First-principles data

YCu₂Si₂ (space group I4/mmm) was studied in LDA (remark: doubtful: it includes the strain energy of another functional's geometry), where its formation energy equals -0.66 eV/atom.